r2SCAN+rVV10 run on Ca2LaTaN4 (space group Pmn21), Si substituting for N (site 3 of 3), 1 in 16 finished: total spin magnetic moment of the cell = 1 Bohr magnetons, largest local spin magnetic moment μ_spin = 0.284 Bohr magnetons
rev-vdW-DF2 run on Te4O9 (space group R-3), I_{Te} (6-fold site), 1 out of 8 (remark: doubtful) finished: total spin magnetic moment of the cell = 0.480 Bohr magnetons, largest local spin magnetic moment μ_spin = 0.055 Bohr magnetons
mTASK run on zinc-blende AlAs (space group F-43m), Pb_{Al}, 1 out of 27 (remark: doubtful: the moment doesn't fit the electron count, so bands are partly filled on this k-mesh) finished: total spin magnetic moment of the cell = 0.716 Bohr magnetons, largest local spin magnetic moment μ_spin = 0.085 Bohr magnetons
r2SCAN+rVV10 run on Ba2LaRuO6 (space group P-1), Rb_{Ba}, 1 out of 6 (remark: not the ground state) finished: total spin magnetic moment of the cell = 8 Bohr magnetons
r2SCAN+D3(BJ) run on NaLaHf2O6 (space group Imm2), La_{Hf}⁰, 30-atom host supercell finished: total spin magnetic moment of the cell = 1 Bohr magnetons, largest local spin magnetic moment μ_spin = 0.493 Bohr magnetons
DFT-PBEsol run on ordered In0.75Ga0.25Se0.25S0.75 (space group Pm), V_{In}⁰ (next to 1 In, 2 S and 1 Se), 32-atom host supercell (remark: doubtful: it relaxed to a cell whose proportions differ from the given one's by over 8%) finished: total spin magnetic moment of the cell = 0.231 Bohr magnetons, largest local spin magnetic moment μ_spin = 0.063 Bohr magnetons
DFT (r2SCAN) run on ordered Ga0.75Al0.25As0.875Sb0.125 (space group Pmm2), V_{As}⁰ (site 2 of 4), 32-atom host supercell (remark: doubtful: the moment doesn't fit the electron count, so bands are partly filled on this k-mesh) finished: total spin magnetic moment of the cell = 0.778 Bohr magnetons, largest local spin magnetic moment μ_spin = 0.110 Bohr magnetons
DFT-PBEsol run on Cr2Si2O7 (space group C2/m), V_{O}⁰ (site 3 of 3), 33-atom host supercell (remark: not the ground state) finished: total spin magnetic moment of the cell = 18 Bohr magnetons, largest local spin magnetic moment μ_spin = 2.666 Bohr magnetons